Calculated properties

Q: What does MACE-MPA-0 (machine-learned potential) give for monoclinic GeO4Sn (#8)?
A: The enthalpy of formation is -1.64 eV per atom.

Q: What does vdW-DF-C09 give for tetragonal Al2FeMn2Ti2V (#115) (remark: doubtful: it includes the strain energy of another functional's geometry)?
A: The enthalpy of formation is -0.19 eV per atom.

Q: What does PBEsol give for orthorhombic Cd2MgSSe2 (#44)?
A: The enthalpy of formation is -0.82 eV per atom.

Q: What does TM give for BaCuAsF (P4/nmm) (remark: doubtful: it includes the strain energy of another functional's geometry)?
A: The enthalpy of formation is -1.82 eV per atom.

Task: estimate the SCAN result for triclinic CaGe2O5 (#2) (remark: doubtful: it includes the strain energy of another functional's geometry).
Answer: enthalpy of formation -2.31 eV per atom

Task: estimate the PBEsol result for trigonal AsB3GaN3 (#156).
Answer: enthalpy of formation -0.24 eV per atom

Q: What does MACE-MPA-0+D3(BJ) (machine-learned potential) give for rhombohedral Cu3NbSeTe3 (#160)?
A: The enthalpy of formation is -0.26 eV per atom.

Task: estimate the MS0 result for In3GaAl2As6 (C222) (remark: doubtful: it includes the strain energy of another functional's geometry).
Answer: enthalpy of formation -0.39 eV per atom

Q: What does r2SCAN give for tetragonal intermetallic La5Cu4Al (#123)?
A: The enthalpy of formation is -0.17 eV per atom.

Q: What does PET-OMat-S (machine-learned potential) give for trigonal Pd6PtGe4 (palladium platinum germanide) (#156)?
A: The enthalpy of formation is -0.40 eV per atom.

Task: estimate the PET-MAD-S 1.6 (machine-learned potential) result for tetragonal AgB2CuS4 (#82).
Answer: enthalpy of formation -0.39 eV per atom

Q: What does RPA@PBEsol give for cubic intermetallic Rh2VAl (#225) (remark: doubtful: it includes the strain energy of another functional's geometry)?
A: The enthalpy of formation is -0.70 eV per atom.

Task: estimate the LDA result for hexagonal intermetallic Ni2AuCuIn2 (#187).
Answer: enthalpy of formation 0.04 eV per atom

Task: estimate the MACE-MPA-0 (machine-learned potential) result for tetragonal intermetallic Ti4CoAg (#123).
Answer: enthalpy of formation -0.18 eV per atom

Q: What does vdW-DF-C09 give for monoclinic AsB3InP3 (#8) (remark: doubtful: it includes the strain energy of another functional's geometry)?
A: The enthalpy of formation is 0.09 eV per atom.

Task: estimate the HSE06 result for tetragonal intermetallic LaAgPb2Al (#119) (remark: doubtful: it includes the strain energy of another functional's geometry).
Answer: enthalpy of formation -0.25 eV per atom

Task: estimate the RPA@r2SCAN result for tetragonal GeNi2Pd2Ti (#99).
Answer: enthalpy of formation -0.34 eV per atom

Task: estimate the r2SCAN result for Ag7Cu (Fm-3m).
Answer: enthalpy of formation 0.05 eV per atom

Q: What does PBEsol give for orthorhombic Sn13C (tin carbide) (#44)?
A: The enthalpy of formation is 0.22 eV per atom.

Q: What does r2SCAN give for monoclinic Pb2SSnSrTe3 (#6)?
A: The enthalpy of formation is -0.84 eV per atom.

Q: What does HSE06+D3(BJ) give for W3ZrS6Te2 (Imm2)?
A: The enthalpy of formation is -0.88 eV per atom.

Q: What does rev-vdW-DF2 give for tetragonal ClIPb (#129)?
A: The enthalpy of formation is -1.12 eV per atom.

Task: estimate the LAK result for hexagonal intermetallic Hf3Sn (#194) (remark: doubtful: it includes the strain energy of another functional's geometry).
Answer: enthalpy of formation -0.13 eV per atom

Q: What does PBEsol give for orthorhombic Cs3RbPd2H4 (cesium rubidium palladium hydride) (#38)?
A: The enthalpy of formation is -0.24 eV per atom.

Task: estimate the r2SCAN-L result for tetragonal HfNi6As (hafnium nickel arsenide) (#123) (remark: doubtful: it includes the strain energy of another functional's geometry).
Answer: enthalpy of formation -0.29 eV per atom

Task: estimate the r2SCAN result for tetragonal Sr2CoPd3Ge4 (strontium cobalt palladium germanide) (#115).
Answer: enthalpy of formation -0.60 eV per atom

Q: What does PET-OMat-S (machine-learned potential) give for hexagonal intermetallic EuPd5 (#191)?
A: The enthalpy of formation is -0.43 eV per atom.

Task: estimate the rMS-RPBEl result for hexagonal BSn3Ta5 (#193) (remark: doubtful: it includes the strain energy of another functional's geometry).
Answer: enthalpy of formation -0.14 eV per atom

Task: estimate the r2SCAN result for rhombohedral Al6Ge5 (aluminum germanide) (#167).
Answer: enthalpy of formation 0.04 eV per atom

Q: What does AM05 give for orthorhombic intermetallic Ag3CuRu2 (#38) (remark: doubtful: it includes the strain energy of another functional's geometry)?
A: The enthalpy of formation is 0.61 eV per atom.

Task: estimate the r2SCAN+D3(BJ) result for monoclinic Bi7S12Sb (#6).
Answer: enthalpy of formation -0.49 eV per atom

Task: estimate the PBEsol result for CaTiN2 (I-42d).
Answer: enthalpy of formation -1.46 eV per atom